DFT (r2SCAN) predicts that MgZnZr<sub>6</sub>O<sub>2</sub> [No. 225] (remark: doubtful: the cell and its end members may not have kept one structure) has an energy of mixing from MgZr3O and ZnZr3O in the Pm-3m structure of 7.457 meV/atom.